* ZrNi₂Sn (#194): MS-PBEl (remark: doubtful: it includes the strain energy of another functional's geometry) ΔEf -0.59 eV/atom
* Rb2BaCd2S4 (C2/m): PBEsol ΔEf -1.17 eV/atom
* WMoRuCu (Pmm2): LAK (remark: doubtful: it includes the strain energy of another functional's geometry) ΔEf 0.23 eV/atom
* HfMo2N2 (Immm): HSE06 ΔEf -0.63 eV/atom
* BaSr₂ZnTe₄ (#10): optB88-vdW (remark: doubtful: it includes the strain energy of another functional's geometry) ΔEf -1.31 eV/atom
* C₈H₄Cr₂O₈P₂ (#64): r²SCAN+rVV10 ΔEf -0.63 eV/atom
* BiAs₂SbSe₂Te₄ (#6): rev-vdW-DF2 ΔEf -0.10 eV/atom
* MoPd2 (Immm): PBEsol ΔEf -0.14 eV/atom
* MnFeCoNi (#119): PBEsol ΔEf 0.03 eV/atom
* Ge₂In₂S₅ (#164): PET-OMat-S (machine-learned potential) (remark: doubtful: it includes the strain energy of another functional's geometry) ΔEf -0.38 eV/atom
* Ti₂Co₃Ga (#166): PBEsol ΔEf -0.41 eV/atom
* ordered Hf₁.₅Zr₀.₅O (#12): PBEsol ΔEf -1.84 eV/atom
* Mg₄SSe₂Te (#121): r²SCAN-L ΔEf -1.33 eV/atom
* BaRhSi (#198): PBEsol ΔEf -0.65 eV/atom
* LaBiO3 (C2/m): r2SCAN ΔEf -2.46 eV/atom
* PtZn₂Ge (#194): LDA (remark: doubtful: it includes the strain energy of another functional's geometry) ΔEf -0.26 eV/atom
* Mn₂Pd₅Co (#156): r2SCAN ΔEf -0.16 eV/atom
* Mg3CdIr4Rh4Al4 (P-43m): r2SCAN ΔEf -0.74 eV/atom
* SbSeCl (#186): MACE-MPA-0+D3(BJ) (machine-learned potential) ΔEf -0.62 eV/atom
* Ni₄Co₄Si₃Ge (#6): r2SCAN ΔEf -0.32 eV/atom
* Cu₃Au₂AgPb₂ (#38): PBEsol ΔEf 0.11 eV/atom
* Ti₃VCrN₅ (#160): r2SCAN (remark: doubtful) ΔEf -1.59 eV/atom
* Mg3ZnSeTe3 (P3m1): PBEsol ΔEf -0.79 eV/atom
* Co5NiS8 (F-43m): PBEsol ΔEf -0.58 eV/atom
* CdZn₄Se₄Te (#160): rMS-RPBEl (remark: doubtful: it includes the strain energy of another functional's geometry) ΔEf -0.52 eV/atom
* C12H14N2O2Te4 (P21/c): rVV10 ΔEf -0.08 eV/atom
* CdSnBi₂ (#225): r2SCAN ΔEf 0.20 eV/atom
* Hf₄NiGa (#124): HSE06 ΔEf -0.34 eV/atom
* Ti2VW3 (P4/mmm): MACE-MPA-0 (machine-learned potential) ΔEf 0.03 eV/atom
* YCu₂P₂Te₂O₄ (#139): HSE06+D3(BJ) (remark: doubtful: it includes the strain energy of another functional's geometry) ΔEf -1.17 eV/atom
* CrTi₂ZrN₄ (#160): PBEsol ΔEf -1.57 eV/atom
* HfMnRhCo (F-43m): PET-OMat-S (machine-learned potential) ΔEf -0.42 eV/atom